Computed values

| Crystal | Case | Functional | Silicon–tellurium separation (3 closest Te atoms neighbouring Si or its initial position) [angstrom] | Longitudinal force constant between Si and each of the 3 nearest Te atoms neighboring it or its starting site [eV/Å²] | Silicon–zinc separation (3 closest Zn atoms neighbouring Si or its initial position) [angstrom] | Longitudinal force constant between Si and each of the 3 nearest Zn atoms neighboring it or its starting site [eV/Å²] | Distance r(Si–Te) to the 4th nearest Te (counting atoms neighbouring Si or its site before relaxation) [angstrom] | k_stretch(Si–Te) for the 4th closest Te to Si among those adjacent to it or to its initial site [eV/Å²] |
|---|---|---|---|---|---|---|---|---|
| zincblende zinc telluride | Si_Zn defect, neutral, Si relaxed off the site, like an interstitial beside a vacancy | DFT (r2SCAN) | 2.68 | 3.8 | 3.11 | 0.6 | 4.25 | 0.1 |